First-principles data

clean TiN(100) vs. a-SiO$_{2}$ with 4.1 OH/nm², initial uptake of RuO4 after the inhibitor 1,3-dimethylimidazol-2-ylidene (100 Pa; a full layer wherever it stays), p$_{precursor}$ = 10 Pa | transition-state theory on rev-vdW-DF2//r²SCAN+rVV10 (no better than guessing on published processes) (remark: this method missed its lab check on sticking probabilities; first steps on ideal surfaces, not a film's selectivity; one patch of a glass that a learned potential made; the slab has a lower form; this approach missed its lab check on selectivity; uptake on SiO2 may be too high; uptake on TiN(100) is rough) | log₁₀ of the uptake-rate ratio of TiN(100) to SiO$_{2}$ at 150 °C 11.0 | log₁₀ of the uptake-rate ratio of TiN(100) to SiO$_{2}$ at 250 °C 9.6